Computed values

Formula  Space group  System  Theory  Remark  Result
cleavage of the Ge–Si bond by aqueous OH⁻ in the Ge(GeH3)2(OH)-SiH3 cluster model of SiGe  -  microsolvated by 3 extra waters, 1 mol/L etchant, associative route  LC-ωPBE-D3(BJ)/SMD//B3LYP-D4  this method missed its lab check  ΔG of the product complex vs. separated reactants (25 °C) 11.5 kJ/mol
bare TiN(100)  -  O atom (bonded to H and C; donating an H bond to N) of intact adsorbed HCOOH, coverage 0.86 per nm²  r2SCAN ΔSCF on r2SCAN+rVV10 geometries  not checked against measurements; at best metastable, as a reacted form is lower  XPS chemical shift of O 1s vs. O bonded to H and C in the free HCOOH molecule, corrected by adding the adsorbate-free surface's work function -4.61 eV; initial-state part of the O 1s shift (relative to O bonded to H and C in gaseous HCOOH, after adding the adsorbate-free surface's work function) -0.85 eV; final-state (screening) part of the O 1s shift (relative to O bonded to H and C in gaseous HCOOH, after adding the adsorbate-free surface's work function) -3.76 eV
BH adsorbed on Mo(110) already carrying 10.7 F adatoms per square nanometre  -  simulation cell of 1.12 nm² in the surface plane  RPBE//rev-vdW-DF2  the same calculation in rev-vdW-DF2 missed its lab check on clean surfaces; the layer rearranges into a higher form than its reference, and a lower one may exist; the layer has a lower arrangement that the search missed  E_f (vs. BH3(g), H2(g)) -1.08 eV; ΔΔE_ads vs. clean surface (positive = weaker binding) 0.27 eV
WF6 adsorbed on amorphous Si3N4 with 4.3 NH2 and 4.3 NH per nm²  -  coverage 0.86 per nm², intact  r2SCAN+rVV10  not checked against measurements; partly dissociated, with a bond stretched by over 18%; one small patch, and a learned potential made the glass; the surface is metastable, as it has a lower form  adsorption energy, defined as E(adsorbate/surface) − E(surface) − E(free adsorbate) -1.37 eV
gaseous SnH(CF3)⁻  -  doublet, anion of: hydrido(trifluoromethyl)tin  ωB97X-D3(BJ)  -  Hirshfeld charge of the tin atom -0.35 e; Hirshfeld charge of the hydrogen atom -0.18 e; net Hirshfeld charge on the CF3 ligand -0.46 e; Hirshfeld spin population on the Sn atom 0.91; Hirshfeld spin population on the H atom 0.02; Hirshfeld spin on the CF3 fragment 0.07
5-layer WSe2 with AbA BcB AbA BaB AcA stacking  -  stacking listed bottom to top, anions in uppercase  HSE06 on r2SCAN+rVV10 geometries  not checked against measurements  avg. ESP at layer 2 atoms minus avg. ESP at layer 1 atoms (bottom-up numbering) -35.9 mV; avg. ESP at layer 3 atoms minus avg. ESP at layer 2 atoms (bottom-up numbering) 44.3 mV; avg. ESP at layer 4 atoms minus avg. ESP at layer 3 atoms (bottom-up numbering) -0.2 mV; avg. ESP at layer 5 atoms minus avg. ESP at layer 4 atoms (bottom-up numbering) -51.4 mV
isolated S⁰–Ru⁰ atom pair  -  lowest-energy electronic solution found  scalar-relativistic r2SCAN  -  highest occupied molecular orbital energy at a separation of 2 Å -5.13 eV
an isolated pair of neutral Mn and Tc atoms  -  lowest electronic state found, relative to the separate atoms  scalar-relativistic ωB97M-V  not checked against measurements  interatomic potential at 0.25 Å 10926.9 eV; interatomic potential at 0.3 Å 7118.6 eV; interatomic potential at 0.35 Å 4754.8 eV; interatomic potential at 0.4 Å 3315.1 eV; interatomic potential at 0.45 Å 2373.5 eV; interatomic potential at 0.5 Å 1737.7 eV
octafluorocyclobutane adsorbed on a free monolayer of MoS2  -  intact molecule, surface coverage 0.72 nm^-2  r2SCAN+rVV10  not checked against measurements  adsorption energy, defined as E(adsorbate/surface) − E(surface) − E(free adsorbate) -0.34 eV
solid Nb(NtBu)(NMe2)3  -  molecular crystal, space group R-3, 2 formula units per primitive cell, an ordered model of a disordered crystal  r2SCAN+rVV10//rev-vdW-DF2  the same calculation in rev-vdW-DF2 missed its lab check on differences between like compounds; melting and decomposition are ignored  log10 vapour pressure (Pa) at 25 °C -1.4; log10 vapour pressure (Pa) at 75 °C 1.2; log10 vapour pressure (Pa) at 125 °C 3.0; T_subl at p_sat = 1 Torr 372 K
Ru (0001), bare  -  tris(dimethylamino)silane adsorbed on a full inhibitor layer of (dimethylamino)trimethylsilane (bound by SiMe3(NMe2) → SiC5H14N* + ½ H2; 1.9 per nm²), less one molecule per cell,, lateral cell area: 1.57 nm²  transition-state theory on optB88-vdW//r2SCAN+rVV10  not checked against measurements; with estimated vibrations  activation energy of non-dissociative desorption at 250 °C (Arrhenius) 1.51 eV; log10 of the rate coefficient for molecular desorption in s⁻¹ at 150 °C 3.0; log10 of the rate coefficient for molecular desorption in s⁻¹ at 250 °C 6.5; log10 of the rate coefficient for molecular desorption in s⁻¹ at 350 °C 8.8
TiC (titanium monocarbide)  No. 225  Co in solid solution, chemical potentials bounded by the elemental phases or spontaneous vacancy formation, competing compounds not considered  r2SCAN meta-GGA  not checked against measurements  Q_int (equilibrium, Ti-rich, from the most stable site) 3.50 eV; Q_int (equilibrium, C-rich, from the most stable site) 4.30 eV
rutile titania  -  Si at the O position (Si_O)  HSE06 hybrid DFT  this charge state isn't settled  r_min(Si–O), charge state q = +6 1.62 Å; silicon displacement from the lattice site in the +6 charge state 1.68 Å
gas-phase reaction SiMe2(OMe)2 → SiHMe2(OMe) + HCHO  -  -  transition-state theory on PBE0-D3(BJ)  not checked against measurements  log10 k∞ (s⁻¹) at 200 °C -19.3; log10 k∞ (s⁻¹) at 300 °C -13.6; log10 k∞ (s⁻¹) at 400 °C -9.7
SiH2I2 on Si-terminated NiSi2(111)  -  -  r2SCAN+rVV10//rev-vdW-DF2  the same calculation in rev-vdW-DF2 missed its lab check on binding energies  harmonic-oscillator adsorption free energy at 10 Pa, 200 °C 0.75 eV; harmonic-oscillator adsorption free energy at 10 Pa, 300 °C 1.00 eV; harmonic-oscillator adsorption free energy at 10 Pa, 400 °C 1.25 eV
initially unpassivated, dimerized germanium (100) in the buckled p(2×2) structure, after adsorbing 6.3 hydrogen atoms per nm²  -  removal of one surface atom as GeH(g), lateral cell area of 1.28 nm²  RPBE//r2SCAN+rVV10  not checked against measurements; an upper bound  minimum removal energy over the sites sampled, any ligands coming from the surface 4.48 eV
Al (aluminium)  No. 225  germanium replacing aluminum at the intrinsic stacking fault on the (111) plane, bulk site taken as the zero of energy  r2SCAN (VASP)  not checked against measurements  E_site at d = 1.2 Å from the fault center (hexagonal layer) -0.070 eV; segregation energy in a cubic-stacked layer 3.5 Å from the fault centre -0.002 eV; segregation energy in a cubic-stacked layer 5.8 Å from the fault centre -0.019 eV; segregation energy in a cubic-stacked layer 10.4 Å from the fault centre 0.003 eV
slab model of the orthorhombic Pbcn HfO2 (100) surface (free-standing, 6 cation layers)  -  indexed with a = 4.9 Å, b = 5.7 Å, c = 5.2 Å, 1 × (O → NH) per 30 Å² on each surface  r2SCAN+rVV10  the same calculation in HSE06 missed its lab check; sensitive to the arrangement of H; the k-mesh can miss a band edge  ionisation potential from the bulk valence band maximum averaged over the two faces 6.92 eV
dissociative electron attachment to gas-phase InBr producing In⁻ and Br  -  -  CCSD(T)//ωB97X-D3(BJ)  not checked against measurements; an atom's spin-orbit lowering may be too small  0 K thermochemical limit for the reaction 3.52 eV
aqueous conversion of [Pb(NH2OH)2(H2O)3]²⁺ (roughly square pyramidal, singlet, ligand bound by 1 O on N and 1 amine N, protonated at O on N and amine N) to [Pb(NH2OH)2(H2O)2]²⁺ (seesaw, singlet, ligand bound by 1 O on N and 1 amine N, protonated at O on N and amine N)  -  balanced by liquid water; ligand, in any protonation state: hydroxylamine  ωB97M-V/SMD//B3LYP-D4 with no outer waters  not checked against measurements  standard Gibbs energy change at 25 °C -1.2 kJ/mol
aqueous-phase conversion of [Bi(H2O)8]³⁺ to [Bi(C2H8NO)(OH)(H2O)5]³⁺ by uptake of neutral C2H7NO and loss of 2 H2O  -  ligand, in any protonation state: ethanolamine  ωB97M-V/SMD//B3LYP-D4 with 12 explicit outer waters plus a DLPNO-CCSD(T) correction found without them  the same calculation in ωB97M-V/SMD missed its lab check; the method's mean absolute error on like measurements is 2.3 log units  log10 of the complex formation constant at 25 °C 6.9
the gas-phase ion-pair formation e⁻ + PbMe → Pb⁺ + CH3⁻ + e⁻  -  -  B2GP-PLYP-D3(BJ)//ωB97X-D3(BJ)  not checked against measurements  0 K thermochemical limit for the reaction 8.57 eV
solid Zn(C10H23B2N2)2 (C10H23B2N2 has SMILES CB1[C-](C)B(C)N(C(C)C)N1C(C)C)  -  disordered molecular crystal modeled as ordered, space group P-1, 3 formula units in the primitive cell  r2SCAN-D4//rev-vdW-DF2  the same calculation in rev-vdW-DF2 missed its lab check on differences between like compounds  static-lattice sublimation energy 124.3 kJ/mol; sublimation enthalpy at 298 K from the static energy with a −2RT correction 119.3 kJ/mol; dispersion component (D4) of the static energy of sublimation 90.5 kJ/mol
Ca/Si co-doped zinc-blende GaN (12.5% Ca and 12.5% Si, as fractions of cation sites)  -  stress-free, Ga36Ca6Si6N48 SQS supercell, one configuration  r2SCAN+rVV10  -  ECN of N 3.5; average bond length of N 1.919 Å
amorphous InGaZnO4 (a-InGaZnO4)  -  O atom (bonded to 1 In and 2 Ga; 2.88 Å from the defect) at an O vacancy holding two H (charge 0; as two H on metals; the missing O was bonded to 3 In and 1 Zn; nearest metals In at 1.8 Å, Zn at 2.0 Å, In at 2.2 Å, In at 2.6 Å and Ga at 3.5 Å)  HSE06 on r2SCAN geometries  such values missed their lab check; a learned potential made the glass; includes a lasting rearrangement of the glass  nuclear quadrupole coupling constant C_Q of ¹⁷O 5.57 MHz
aqueous cleavage of the Si-As bond of SiH2(OH)-AsH2 (a cluster model of arsenic-doped silicon) by HF2⁻  -  microsolvated by 3 extra waters, 1 mol/L etchant, associative route  B3LYP-D4/C-PCM  this method missed its lab check  ΔG at 25 °C from the lower to the upper of the two points defining the ωB97M-V barrier 53.7 kJ/mol
amorphous Al2O3 surface bearing 7.2 OH groups per nm²  -  reaction O-H* + MoCp2H2 → O-MoH2(C5H5)* + CpH (MoCp2H2 = bis(cyclopentadienyl)dihydridomolybdenum) at a full inhibitor layer of (dimethylamino)trimethylsilane (bound by SiMe3(NMe2) + H* → SiC3H9* + C2H7N; 2.7 per nm²), less one molecule per cell,, 1.11 nm² supercell, gas pressure 10 Pa  transition-state theory on ωB97M-V//r2SCAN+rVV10  not checked against measurements; one patch of a glass that a learned potential made; the slab has a lower form; with estimated vibrations  activation energy for reaction out of the adsorbed state from the Arrhenius equation at 250 °C 2.53 eV; log10 of the surface reaction rate constant relative to the adsorbed state, k in s⁻¹, T = 250 °C -12.1; log10 of the back-reaction rate constant in s⁻¹ at 250 °C 5.2; log10 of the fraction of impinging molecules that react at 250 °C -20.6
reaction 2 Rh(acac)(CO)2(g) + 11 AlH3(N(CH3)3)(g) → Rh2Al9(s) + 2 AlH2(acac)(g) + 11 N(CH3)3(g) + 4 CO(g) + 29/2 H2(g)  -  acac: acetylacetonate  r2SCAN+rVV10//rev-vdW-DF2  this method missed its lab check, putting depositions too far uphill  reaction energy from total electronic energies -5.04 eV; Gibbs free energy of reaction at 200 °C and 1 bar partial pressure of each gas -16.77 eV; Gibbs free energy of reaction at 300 °C and 1 bar partial pressure of each gas -19.02 eV; Gibbs free energy of reaction at 400 °C and 1 bar partial pressure of each gas -21.29 eV
Be atom occupying the B lattice site of a freestanding h-BN single layer  -  -  r2SCAN+rVV10 + spin-orbit coupling  the conduction band edge is a weakly bound state; such values missed their lab check  E_c − ε(0/-) 4.13 eV
NH adsorbed on Si-terminated PtSi(011) (axes b < a < c)  -  -  rev-vdW-DF2  this method missed its lab check; the surface itself rearranges  E_f (vs. NH3(g), H2(g)) 0.24 eV
4H-carborundum  -  Ti at an interstitial site (Ti_i), 4H polytype, charge 0, spin 1, about Cs symmetry, nucleus: Ti with 6 C at 2.13 to 2.36 Å and 6 Si at 2.20 to 2.46 Å, part of the defect and with the most spin  r2SCAN on HSE06 geometries  transition-metal guests' couplings missed their lab check; the ground state is unsure; much of the isotropic part may be the PAW potential's error; the orbital term is left out, and may be large; in a test radical the isotropic part was over 25% off the all-electron value  A_iso(⁴⁷Ti) 7.46 MHz
simulation model 2 of a non-crystalline SiO2 layer over non-crystalline InGaZnO4  -  O atom (bonded to 1 H at 0.97 Å, 2 Zn at 1.99 to 2.02 Å and 1 In at 2.28 Å; bonded to the added H; 1.0 Å into the amorphous InGaZnO4 from the interface) at interstitial H (charge +1; 0.1 Å into the amorphous InGaZnO4 from the interface) in a stack  HSE06 hybrid DFT  one small model of the interface  ground-state intrinsic atomic orbital charge q_IAO of O -0.96 e